Calculated properties

| compound | space group | measured | theory | remark | result |
|---|---|---|---|---|---|
| orthorhombic Ta2Nb2AsBi3 | Pmm2 | - | AM05 | doubtful: it includes the strain energy of another functional's geometry | formation enthalpy 0.2 eV/atom |
| orthorhombic LuAlO3 (lutetium orthoaluminate) | Imma | - | r2SCAN | - | atomic volume 10 Å3/atom |
| Zr2Si | I4/mcm | a = 6.568 Å (CuAl2 type), density = 6 g/cm³ (C16) | r2SCAN | - | lattice constant a 6.635 Å; unit-cell edge length c 5.290 Å; calculated density 6.005 g/cm^3; ⟨d_NN⟩ 2.768 Å; mean Si–neighbor distance (10 nearest neighbors) 2.793 Å |
| rhombohedral intermetallic La2Ru3Pt | R-3m | - | HSE06 | - | average DOS within approximately ±0.2 eV of the Fermi level 0.393 states/eV per atom |